First-principles data

FeAsS (iron arsenic sulfide) (space group #14), (100) surface, slab thickness = 10.4 Å by LDA (remark: doubtful: the gap is so narrow that the bands may be crossed or inverted) => calculated band gap 0.11 eV; vs experimental value: bulk FeAsS (P21/c): band gap 0.78 eV